First-principles data

Calculations on Au3NbTe4 (P-43m) with r2SCAN+rVV10 yield a magnetic moment per atom of 0.00 μB per atom.
With r²SCAN, we obtain for the (110) surface of L12 Cu3Al (Pm-3m) a surface energy of 1.73 J/m2.